DFT results

reaction Ru(Me-amd)2* → Ru(CH3NC(CH3)NCH2)(Me-amd)* + H* on Ru(0001), Me-amd: N,N'-dimethylacetamidinate | harmonic transition-state theory on RPBE//rev-vdW-DF2 | lg(k_fwd/s⁻¹) at 200 °C 8.3 | lg(k_fwd/s⁻¹) at 300 °C 9.1 | lg(k_fwd/s⁻¹) at 400 °C 9.7 | log10 of the backward rate constant in site⁻¹ s⁻¹ at 300 °C and unit coverages 5.6